rev-vdW-DF2 predicts that ordered Mg0.5Zn0.5CuO2 [#25] has a heat of formation of -1.17 eV/atom.
rVV10 predicts that Ca2Pd6B [Fm-3m] (remark: doubtful: it includes the strain energy of another functional's geometry) has a heat of formation of -0.65 eV/atom.
PBEsol gives MnPt4Cd3 [Pmmm] a heat of formation of -0.30 eV/atom.
PET-OMat-S (machine-learned potential) gives NpNi2 [R-3m] (remark: doubtful) a heat of formation of -0.14 eV/atom.
r²SCAN gives Ag2NiCu2Al5 [#8] a heat of formation of -0.21 eV/atom.
MACE-MPA-0+D3(BJ) (machine-learned potential) predicts that ScBi3Sb2Te9 [P3m1] has a heat of formation of -0.37 eV/atom.
MACE-MPA-0 (machine-learned potential) gives SnSTe [#53] (remark: doubtful: it includes the strain energy of another functional's geometry) a heat of formation of -0.21 eV/atom.
rVV10 predicts that C18H10Se4 [#2] has a heat of formation of 0.06 eV/atom.